* MgCd<sub>2</sub>Zn<sub>3</sub>O<sub>6</sub>(100) (C2), t<sub>film</sub> = 15.2 Å: HSE ionization potential 6.60 eV
* CuInTe<sub>2</sub>(110) (I-42d), t<sub>film</sub> = 8.9 Å: r²SCAN surface energy 0.35 J/m²
* PbCdSSe (R3m), (11-20) surface, 4.0 Å film: HSE06@PBE theoretical band gap 2.50 eV
* SrBr2 (Pnma), (100) surface, 5.8 Å film: GGA-PBE ionization potential 6.91 eV
* SnPtS2Se2 (P2/m), sheet, 1 layer: rev-vdW-DF2 ionization potential 5.63 eV
* B1 MgO(110), t<sub>film</sub> = 19.3 Å: rigid-ion Morse (force field) surface energy 2.02 J/m² [measured: MgO (Fm-3m): mean surface energy 1 J/m² (298 K)]
* Be<sub>2</sub>Mn(10-10) (P6<sub>3</sub>/mmc), t<sub>film</sub> = 10.7 Å: GGA-PBE (remark: doubtful: it includes the strain energy of another functional's geometry) surface energy 3.52 J/m²
* MnSe, (001)-cut slab, ≈10-Å-thick layer: DFT-LDA density of states within about 0.2 eV of the Fermi level 0.876 states/eV per atom, spin polarisation near the Fermi level -36.83 %, largest spin moment on one atom 3.742 μB
* Bi<sub>4</sub>SSe<sub>5</sub> (C2/m), 2D sheet, 2-layer slab: DFT-LDA theoretical smallest direct gap 0.450 eV
* HfZrO<sub>4</sub> (Pban): GGA-PBE lattice constant a 5.100 Å, lattice constant b 5.254 Å, lattice constant c 5.099 Å
* Remeika phase Ca<sub>3</sub>Rh<sub>4</sub>Sn<sub>13</sub>: TPSS (remark: doubtful: it includes the strain energy of another functional's geometry) energy of formation -0.56 eV per atom
* CaHfNP(11-20) (R3m), t<sub>film</sub> = 3.5 Å: GGA-PBE electron affinity 2.70 eV